orthorhombic Mo₄WTaP₆ [Pmm2]
functional: PBEsol
electronic DOS in a window of about ±0.4 eV centered on the Fermi energy: 0.402 states/eV per atom

tetragonal BiCdSrF [P4/nmm], same cell size and shape as SrCdSbF
functional: PBEsol
computed energy gap: 0.57 eV

rhombohedral Ti₃WHfC₅ [R3m]
functional: PBEsol
E_f: -0.81 eV per atom

SiGe [P3m1], -2% uniaxial strain along [0001]
functional: PET-OMAD-S (machine-learned potential)
atomic volume: 21.0 Å³/atom

hexagonal ZnMgNF [P6̄m2]
functional: PBEsol
stiffness matrix element C44: 47.02 GPa

Ge2VSbSe5 [P3m1]
functional: optB88-vdW
DOS at the Fermi level: 0.335 states/eV per atom
spin polarisation of the electronic states near the Fermi level: 99.78 %
largest single-site spin moment (m_max): 2.033 Bohr magnetons

WMoS2Se2 [P-6m2]
functional: optB86b-vdW
lowest q = 0 optical phonon frequency ν_opt (minus sign if imaginary): 27.01 1/cm

MnCoSn2 [Fm-3m], -2.4% biaxial strain in the (111) plane, other dimensions held
functional: PBEsol
remark: not the ground state
mean distance to the closest neighbouring atom: 2.673 Å
shortest Mn–X distance (X in the first shell): 2.676 Å
distance from Mn to its farthest first-shell neighbor: 2.727 Å

hexagonal PdTiGe [P6̄2m], under biaxial strain of -1.5% in the (0001) plane
functional: SevenNet-0 (machine-learned potential)
elastic strain energy: 2.413 meV/atom
avg. in-plane stress (+ = tension): -1.711 GPa

zinc-blende aluminium arsenide, under biaxial strain of -0.75% in the (001) plane
functional: GW (G₀W₀@LDA)
computed energy gap: 1.86 eV
lab value: unstrained AlAs (zincblende, F-43m): band gap 2.15 eV (300 K, indirect)

CdZn4S4Se [R3m]
functional: MACE-MPA-0 (machine-learned potential)
arithmetic mean of the Voigt and Reuss shear moduli: 25.82 GPa
VRH-averaged elastic modulus E: 67.87 GPa
stiffness matrix element C11: 96.72 GPa
stiffness matrix element C12: 46.40 GPa
stiffness matrix element C13: 36.03 GPa
stiffness matrix element C33: 119.4 GPa

monoclinic NiPtGeSi [Pm], under biaxial strain of +3% in the (001) plane
functional: PBE
unit cell dimension a: 5.643 Å
b-axis lattice constant: 3.658 Å
cell parameter along the c axis: 5.812 Å
ρ_calc: 9.813 g/cm^3
mean distance to the closest neighbouring atom: 2.393 Å
shortest Pt–X distance (X in the first shell): 2.449 Å